Calculated properties

With HSE06, we obtain for ZnCu₂SiTe₂Se₂ (P1, #1) a computed Eg (direct) of 1.72 eV, a computed band gap in the presence of spin-orbit coupling of 1.60 eV, a ρ_calc of 5.45 g/cm^3 and an energy above the convex hull of competing phases of 11 meV per atom.